Crystal, Symmetry, Case, Method, Remark, Result
α-quartz SiO2, P3221, "interstitial Fe, net spin 4 μB at charge +2 and 3 μB at charge +1", DFT (r2SCAN), this method missed its lab check, (2+/+) thermodynamic transition level above the valence band edge 2.60 eV; (2+/+) thermodynamic transition level below the conduction band edge 4.00 eV
α-Al2O3, R-3c, Co-on-Al substitution (CoAl), G0W0 from r2SCAN + r2SCAN relaxation energies, less sure for a partly filled d or f shell; the host's gap may be too narrow; not converged with the cell's size; not checked against measurements, (+/0) thermodynamic transition level above the valence band edge 2.18 eV
YAl3N4, Cm, "In-on-Al substitution (InAl), chemically ordered alloy, 2a site, 4 N neighbors, mean bond length 1.96 Å", r2SCAN with HSE06 band edges, a charge may not be stable; a lower state may be missing; the host's gap may be too narrow, (0/2−) thermodynamic transition level above the valence band edge 3.60 eV; (0/2−) thermodynamic transition level below the conduction band edge 0.10 eV
4H-SiC, -, "Ni-on-Si substitution (NiSi), global-minimum configuration found for each charge state", DFT (r2SCAN), not checked against measurements, "(0/−) thermodynamic transition level above the valence band edge 0.83 eV; rate of change with pressure of ET − EV for the (0/-1) level 7 meV/GPa; pressure dependence of the (0/-1) level depth below EC, d(EC − ET)/dP -5 meV/GPa"
HfZrO4, P-1, "interstitial As atom (As_i), alloy with an ordered atomic arrangement", G0W0 from r2SCAN + r2SCAN relaxation energies, a lower state may be missing; the host's gap may be too narrow; not converged with the cell's size; not checked against measurements, (−/3−) thermodynamic transition level above the valence band edge 4.54 eV
monoclinic HfO2, P2_1/c, "interstitial Co atom (Co_i), μ_tot(q = +3) = 2 μB, μ_tot(q = +2) = 1 μB", DFT (r2SCAN), this method missed its lab check, (3+/2+) thermodynamic transition level above the valence band edge 0.56 eV; (3+/2+) thermodynamic transition level below the conduction band edge 4.02 eV
an adatom of Mo on free-standing monolayer MoS2 (2H) under 2% biaxial tension, -, -, rev-vdW-DF2, the same atoms are lower as another defect; such values missed their lab check, (+/0) thermodynamic transition level above the valence band edge 0.24 eV; (+/0) thermodynamic transition level below the conduction band edge 1.07 eV; vacuum-referenced (+1/0) charge transition level -5.82 eV; (0/−) thermodynamic transition level above the valence band edge 1.36 eV; (0/−) thermodynamic transition level below the conduction band edge -0.04 eV; vacuum-referenced (0/-1) charge transition level -4.70 eV
bixbyite In2O3, -, "native O interstitial adjacent to a Ti-on-In substitution (O_i–Ti_In), global-minimum configuration found for each charge state", DD-r2SCAN, not checked against measurements, "(+/−) thermodynamic transition level above the valence band edge 2.62 eV; rate of change with pressure of ET − EV for the (+1/-1) level 11 meV/GPa; pressure dependence of the (+1/-1) level depth below EC, d(EC − ET)/dP 25 meV/GPa"
cubic GaAs, -, "P-on-Ga substitution (PGa), spin magnetic moments of 1 and 0 μB in charge states +1 and 0, respectively, metastable in charge state 0", DFT (r2SCAN), the same atoms are lower as another defect; this method missed its lab check, (+/0) thermodynamic transition level above the valence band edge 0.73 eV; (+/0) thermodynamic transition level below the conduction band edge 0.22 eV
wurtzite AlN, P6_3mc, "interstitial H atom adjacent to a Mg-on-Al substitution (H_i–Mg_Al), global-minimum configuration found for each charge state", HSEsol, not checked against measurements, "(+/0) thermodynamic transition level above the valence band edge 0.09 eV; rate of change with pressure of ET − EV for the (+1/0) level -4 meV/GPa; pressure dependence of the (+1/0) level depth below EC, d(EC − ET)/dP 46 meV/GPa"
rhombohedral YOF, -, Si-on-O substitution (SiO), G0W0 from r2SCAN + r2SCAN relaxation energies, a charge may not be stable; the carriers may be the host's own; the host's gap may be too narrow; the carriers probably lie mostly on the host's atoms; not converged with the cell's size; not checked against measurements, (2−/3−) thermodynamic transition level above the valence band edge 7.28 eV
zinc-blende BP, F-43m, As on B's site, r2SCAN with HSE06 band edges, -, (2+/+) thermodynamic transition level above the valence band edge 0.98 eV; (2+/+) thermodynamic transition level below the conduction band edge 0.98 eV; (+/0) thermodynamic transition level above the valence band edge 1.48 eV; (+/0) thermodynamic transition level below the conduction band edge 0.48 eV